DFT results

Compound, Space group, System, Theory, Remark, Result
LaSc2Ga3, "P4/mmm, tetragonal", -1.6% (001) biaxial strain, DFT-HSE06, -, "average DOS within approximately ±0.2 eV of the Fermi level 0.358 states/eV per atom; elastic strain energy 3.841 meV atom⁻¹; average in-plane normal stress (+ tensile, − compressive) -1.810 GPa"
Cd3BiI3, "Pm, monoclinic", -, BEEF-vdW, -, average volume per atom 45.9 Å^3/atom
CuGaAl, "P4/nmm, tetragonal", -, DFT-PBEsol, -, average DOS within approximately ±0.2 eV of the Fermi level 0.284 states/eV per atom; arithmetic mean of the Voigt and Reuss shear moduli 49.72 GPa; VRH Young's modulus 127.7 GPa; elastic stiffness coefficient c11 170.1 GPa; elastic stiffness coefficient c12 51.10 GPa; elastic stiffness coefficient c13 69.75 GPa
BeHg3Te4, "I-42m, tetragonal", -, DFT-PBEsol, without LO-TO splitting, highest phonon wavenumber at q = 0 (without LO–TO splitting) 428 cm⁻¹